| crystal | symmetry | method | optical reflectivity R at 450 nm [%] | optical reflectivity R at 550 nm [%] | optical reflectivity R at 633 nm [%] | optical reflectivity R at 650 nm [%] |
|---|---|---|---|---|---|---|
| orthorhombic La2RhIr | Amm2, #38 | r2SCAN | 57 | 60 | 59 | 59 |
| MgPd3Sb | P2/m | r2SCAN | 54 | 57 | 58 | 59 |
| orthorhombic SrMgPt2Ga4 | Amm2, #38 | r2SCAN | 54 | 58 | 63 | 63 |
| tetragonal LaCu9Al2 | I41/amd, #141 | r2SCAN | 54 | 58 | 72 | 74 |
| orthorhombic RuPd3As2 | Ibam, #72 | r2SCAN | 49 | 52 | 56 | 57 |
| orthorhombic YAg2Zn10 | Fmmm, #69 | r2SCAN | 63 | 62 | 63 | 65 |
| orthorhombic Mg2Au5Ge | Cmmm, #65 | r2SCAN | 72 | 75 | 79 | 79 |
| cubic SrScIr4 | F-43m, #216 | r2SCAN | 74 | 72 | 70 | 70 |
| Ta2SeS2 | P21/m | r2SCAN | 36 | 35 | 31 | 30 |
| BaNiSn3 | I4mm | r2SCAN | 55 | 56 | 59 | 59 |
| tetragonal PdPt2Au9 | P4/mmm, #123 | r2SCAN | 54 | 52 | 60 | 62 |
| cubic BaMg3Au | Pm-3m, #221 | r2SCAN | 53 | 52 | 53 | 53 |